DFT results

compound & case & theory & result \\
\hline
the product complex of the gas-phase protolysis AlH2F + H2 → AlH3 + HF & singlet & ωB97X-D3(BJ) & H–F distance (bond formed in the reaction) 0.94 Å; H-F Mayer bond order (bond formed by the reaction) 0.91 \\
saddle point for the gas-phase OsO4 + HF → OsO3(OH)F addition & singlet reaction channel & ωB97X-D3(BJ) & length of the breaking H–F bond 1.27 Å; H-F Mayer bond order (breaking bond) 0.35; incipient Os–F bond distance 2.19 Å; Mayer bond order of the forming Os-F bond 0.41; incipient H–O bond distance 1.13 Å; Mayer bond order of the forming H-O bond 0.59 \\